{"compound": "Pd6Cu2Ge", "space_group": "C2/m, no. 12", "method": "r2SCAN meta-GGA", "Pd 4d electron count per atom (filled states)": 9.4, "palladium 4d band centre (filled states only, Fermi level at zero) [eV]": -2.85, "Cu 3d electron count per atom (filled states)": 9.8, "copper 3d band centre (filled states only, Fermi level at zero) [eV]": -2.25, "Ge 4s electron count per atom (filled states)": 1.4, "germanium 4s band centre (filled states only, Fermi level at zero) [eV]": -9.48}
{"compound": "C6H12N2O8S2", "space_group": "P-1, no. 2", "method": "r2SCAN+rVV10", "C 2p electron count per atom (filled states)": 2.8, "occupied C 2p band centre relative to the VBM [eV]": -4.10, "H 1s electron count per atom (filled states)": 0.5, "occupied H 1s band centre relative to the VBM [eV]": -6.65, "O 2p electron count per atom (filled states)": 4.9, "occupied O 2p band centre relative to the VBM [eV]": -3.24}
{"compound": "Ce3YN4", "space_group": "Cmmm", "method": "r2SCAN meta-GGA", "N 2p electron count per atom (filled states)": 4.0, "nitrogen 2p band centre (filled states only, Fermi level at zero) [eV]": -2.94}
{"compound": "MnPd8Te2", "space_group": "C2/m, no. 12", "method": "r2SCAN meta-GGA", "Mn 3d electron count per atom (filled states)": 5.4, "manganese 3d band centre (filled states only, Fermi level at zero) [eV]": -3.02, "Pd 4d electron count per atom (filled states)": 9.4, "palladium 4d band centre (filled states only, Fermi level at zero) [eV]": -2.72, "Te 5s electron count per atom (filled states)": 1.7, "tellurium 5s band centre (filled states only, Fermi level at zero) [eV]": -12.37}
{"compound": "BaAg3", "space_group": "R-3m", "method": "r2SCAN meta-GGA", "Ba 5p electron count per atom (filled states)": 6.0, "barium 5p band centre (filled states only, Fermi level at zero) [eV]": -14.19, "Ag 4d electron count per atom (filled states)": 9.9, "silver 4d band centre (filled states only, Fermi level at zero) [eV]": -4.74}
{"compound": "ZrFe2CP", "space_group": "Cmcm, no. 63", "method": "r2SCAN meta-GGA", "Zr 4d electron count per atom (filled states)": 3.0, "Fe 3d electron count per atom (filled states)": 6.8, "iron 3d band centre (filled states only, Fermi level at zero) [eV]": -2.92, "C 2p electron count per atom (filled states)": 3.4, "carbon 2p band centre (filled states only, Fermi level at zero) [eV]": -4.40, "P 3p electron count per atom (filled states)": 3.8}
{"compound": "Pd12GeBi3", "space_group": "P4/mmm, no. 123", "method": "r2SCAN meta-GGA", "Bi 6s electron count per atom (filled states)": 1.7, "bismuth 6s band centre (filled states only, Fermi level at zero) [eV]": -11.52, "Bi 6p electron count per atom (filled states)": 3.0, "bismuth 6p band centre (filled states only, Fermi level at zero) [eV]": -4.74}
{"compound": "Mg3Pt4In4", "space_group": "Immm, no. 71", "method": "r2SCAN meta-GGA", "Pt 5d electron count per atom (filled states)": 9.2, "platinum 5d band centre (filled states only, Fermi level at zero) [eV]": -3.36, "In 5s electron count per atom (filled states)": 1.2, "indium 5s band centre (filled states only, Fermi level at zero) [eV]": -5.85, "In 5p electron count per atom (filled states)": 2.2, "indium 5p band centre (filled states only, Fermi level at zero) [eV]": -3.82}
{"compound": "chromium jarosite (KCr3(SO4)2(OH)6)", "method": "r2SCAN+U", "K 3p electron count per atom (filled states)": 6.0, "occupied K 3p band centre relative to the VBM [eV]": -11.67, "Cr 3d electron count per atom (filled states)": 4.0, "occupied Cr 3d band centre relative to the VBM [eV]": -2.49, "H 1s electron count per atom (filled states)": 0.3, "occupied H 1s band centre relative to the VBM [eV]": -6.75}
{"compound": "MnIrCuGa", "space_group": "F-43m, no. 216", "method": "r2SCAN meta-GGA", "Ga 4s electron count per atom (filled states)": 1.2, "gallium 4s band centre (filled states only, Fermi level at zero) [eV]": -7.76, "Ga 4p electron count per atom (filled states)": 2.7, "gallium 4p band centre (filled states only, Fermi level at zero) [eV]": -4.29}
{"compound": "KYCdSe3", "space_group": "Cmcm, no. 63", "method": "r2SCAN+rVV10", "K 3p electron count per atom (filled states)": 6.0, "occupied K 3p band centre relative to the VBM [eV]": -13.37, "Y 4d electron count per atom (filled states)": 1.8, "Cd 4d electron count per atom (filled states)": 10, "occupied Cd 4d band centre relative to the VBM [eV]": -8.11, "Se 4p electron count per atom (filled states)": 4.9}
{"compound": "NaMo3O4(PO4)3", "space_group": "P-1, no. 2", "method": "r2SCAN+U", "Mo 4d electron count per atom (filled states)": 3.5, "occupied Mo 4d band centre relative to the VBM [eV]": -5.04, "P 3p electron count per atom (filled states)": 1.0, "occupied P 3p band centre relative to the VBM [eV]": -6.42, "O 2p electron count per atom (filled states)": 4.9, "occupied O 2p band centre relative to the VBM [eV]": -4.03}